compound  case  method  remark  result
STHs (O-O peroxide defect, q = +2) in a-In-Zn-O (In/Zn = 5/1)  charge +2, as a peroxide ion, with O bonded to In at 2.14 Å, In at 2.22 Å, and O bonded to In at 2.13 Å, In at 2.25 Å, In at 2.58 Å  DFT-r2SCAN  a learned potential made the glass; the holes would rather be in the valence band  O–O bond length 1.494 Å; ω_max of the defect (harmonic, host fixed) 875 cm^-1; average net Bader charge on that O -0.71 e
gas-phase dissociation Hf(OEt)2 → Hf(OEt) + OEt  -  ωB97M-V//ωB97X-D3(BJ)  not checked against measurements; a structure keeps a stray imaginary mode  bond dissociation energy at 0 K 5.10 eV
clean Mo(110)  reaction [C4H7O]* + HfCl4 → Cl* + [C4H7O]HfCl3* at a full inhibitor layer of butanal (bound by butanal → C4H7O* + ½ H2; 5.9 per nm²), less one molecule per cell,, in-plane cell area 1.54 nm², pressure of the gas 10 Pa  transition-state theory on rev-vdW-DF2//r2SCAN+rVV10  not checked against measurements; an inhibitor lifts off the surface, over an unknown barrier; an unconfirmed saddle; includes a rearrangement of the surface; the product can fall back, so it assumes a further step that takes 1 s; the top may be a constrained point on the way into the layer; with estimated vibrations  log10(r_net / s⁻¹) per site at 150 °C, competing reactions neglected -9.7; log10(r_net / s⁻¹) per site at 250 °C, competing reactions neglected -10.4; log10(r_net / s⁻¹) per site at 350 °C, competing reactions neglected -10.8
H-covered Si(110) surface, apart from the reacting sites  reaction GeH4(g) → GeH3* + H* (dissociative adsorption) at two bonded surface atoms (bare Si and bare Si), A = 1.25 nm² per surface cell  transition-state theory on HSE06-D3(BJ)//r2SCAN+rVV10  r2SCAN+rVV10 missed its lab check on barriers  base-10 logarithm of the per-site rate (s⁻¹, per free site) of barrier crossing from the gas at 1 Torr and 400 °C 2.6; base-10 logarithm of the per-site rate (s⁻¹, per free site) of barrier crossing from the gas at 1 Torr and 600 °C 2.7; base-10 logarithm of the per-site rate (s⁻¹, per free site) of barrier crossing from the gas at 1 Torr and 800 °C 2.8; base-10 logarithm of the per-site rate (s⁻¹, per free site) of barrier crossing from the gas at 1 Torr and 1000 °C 2.9; log10(k/s⁻¹) from the adsorbed state at 400 °C 9.0; log10(k/s⁻¹) from the adsorbed state at 600 °C 9.7
NH2/NH-terminated amorphous Si3N4 (4.3 NH2/nm², 4.3 NH/nm²)  H2O adsorbed on a full inhibitor layer of CF3COOH (bound by CF3COOH + NH2* → C2O2F3* + NH3; 3.4 per nm²), A = 1.16 nm² per cell  transition-state theory on r2SCAN+rVV10  this method missed its lab check on layers' densities and losses; one patch of a glass that a learned potential made; the slab has a lower form  Arrhenius E_des for intact molecular desorption at 250 °C 0.50 eV; log10 of the prefactor of molecular desorption in s⁻¹ at 250 °C 15.2; 150 °C rate constant for desorption as the intact molecule, as log10(k/s⁻¹) 9.2; 250 °C rate constant for desorption as the intact molecule, as log10(k/s⁻¹) 10.4; 350 °C rate constant for desorption as the intact molecule, as log10(k/s⁻¹) 11.1; 450 °C rate constant for desorption as the intact molecule, as log10(k/s⁻¹) 11.7
the aqueous cleavage of the Si-O bond of Si(CH3)3-OSi(OH)3 (a cluster model of a silylated oxide or low-k film) by HCl  3 further explicit waters, etchant at 1 mol/L, its parts already together, direct path with no adduct  PBE0-D3(BJ)/SMD//B3LYP-D4  this method missed its lab check  relative Gibbs energy of the pre-reactive complex (25 °C, separated reactants as zero) 8.0 kJ/mol; Gibbs energy at 25 °C of the activated complex (forming Si···Cl, breaking Si···O, transfer of H) minus that of the isolated reactants 104.9 kJ/mol; free energy of the product complex with respect to the isolated reactants at 25 °C 44.7 kJ/mol
the gas-phase reaction TaF4(NiPr2) → TaF4 + NiPr2  -  PBE0-D3(BJ)  not checked against measurements  bond dissociation enthalpy (BDE) at 298 K 346.3 kJ/mol; entropy of reaction at 298 K and 1 bar 196 J/(mol K)
gaseous TaCl2Br3⁺  doublet, rearranged, cation of: tribromodichlorotantalum  ωB97X-D3(BJ)  -  q_Hirshfeld(Ta) 0.58 e; lowest net atomic charge on Cl from Hirshfeld population analysis 0.00 e; Hirshfeld charge of the most positive chlorine atom 0.02 e; lowest net atomic charge on Br from Hirshfeld population analysis 0.11 e; Hirshfeld charge of the most positive bromine atom 0.15 e; Hirshfeld atomic spin population of tantalum 0.01
reaction IrCp(CO)2* + O* → Ir(CO)2* + cyclo[CH(O)CHCHCHCH]* on Ir(211)  -  rev-vdW-DF2  this method puts whole depositions too far uphill; a pose with a barely broken bond is lower  reaction energy E_rxn, non-interacting separate adsorbates 0.08 eV
amorphous In-Ga-Zn oxide (In:Ga:Zn = 1:2:1)  O atom (bonded to 2 In and 1 Ga; 2.74 Å from the defect) at interstitial H (charge -1; as H on metal; nearest metals In at 1.8 Å, Ga at 2.2 Å, Ga at 2.7 Å, Zn at 3.1 Å and In at 3.1 Å)  DFT-r2SCAN  such values missed their lab check; a learned potential made the glass; usually not the lowest form at this charge; the sign means little, as η is near 1  electric quadrupole coupling constant C_Q of the O-17 nucleus -4.57 MHz; EFG asymmetry parameter η 0.95
am-Al2O3 with a surface OH concentration of 7.2 per nm²  surface O atom (bonded to H and 3 Al; donating an H bond to O; 2.9 Å below the surface's top heavy atom)  r2SCAN ΔSCF on r2SCAN+rVV10 geometries  one small patch, and a learned potential made the glass; the surface is metastable, as it has a lower form  O 1s core-electron binding energy (CEBE) relative to vacuum after calibration to a single measured line 537.35 eV; O 1s chemical shift referenced to the substrate's own O 1s line 1.32 eV; O 1s CLS in the initial-state approximation, relative to the substrate peak 0.96 eV; O 1s XPS shift due to final-state effects, measured from the substrate's own peak 0.36 eV
hydroxylated monoclinic HfO2(-111) with 2.3×10¹⁴ cm⁻² terminal and 2.3×10¹⁴ cm⁻² bridging OH groups  reaction O-H* + MoCl5 → O-MoCl4* + HCl (first ligand exchange), A = 1.31 nm² per surface cell  HSE06-D3(BJ)//r2SCAN+rVV10  r2SCAN+rVV10 missed its lab check on barriers; a higher saddle may lie on the way; a lower path may exist; no saddle was found; other bonds change too  activation barrier from the start of the path 1.23 eV
reaction cyclo[C(C(C)(CH))CHCHC(CH2)CHCH]* → cyclo[C(CC)CHCHC(CH2)CHCH]* + CH* on Ru(0001)  -  rev-vdW-DF2  this method missed its lab check  forward activation barrier from the adsorbed reactant 0.91 eV
an interstitial O at the 180° domain wall on (010) in polar orthorhombic (Pca21) Hf0.5Zr0.5O2  with the tetragonal pattern kept and the polar layers in register, cations ordered in planes that alternate along c, charge -2, defect at (0, 0, 0.5) of the non-polar parent's cell, one defect per 53 Å² of wall  HSE06 on r2SCAN+rVV10 geometries  not checked against measurements; the defect partly reverses its neighbours; the defect changes its form as the wall passes; uncorrected for its images' field, which can attract the wall  energy difference between the two domains (absolute value) 0.002 eV
lutetium-doped wurtzite AlN (8.33% of cation sites)  (0001) film, biaxial strain ε = +3%, one quasi-random cation arrangement in an Al44Lu4N48 cell  r2SCAN+rVV10  -  average Born effective charge of Al perpendicular to the c axis 2.57 e; average Born effective charge of Al, ∥ c 2.76 e; average Born effective charge of Lu perpendicular to the c axis 2.79 e; average Born effective charge of Lu, ∥ c 3.26 e; average Born effective charge of N perpendicular to the c axis -2.59 e; average Born effective charge of N, ∥ c -2.80 e
bare (110) face of GaAs  C atom (bonded to 3 H and N; one of 2 alike) of intact adsorbed SiMe3(NMe2), adsorbed at a surface density of 0.74 × 10¹⁴ per cm²  HSE06 ΔSCF on r2SCAN+rVV10 geometries  its lab check passed, but had no case like this  C 1s XPS peak position on a binding-energy scale zeroed at the adsorbate-free surface's vacuum level and calibrated with one measured line 290.63 eV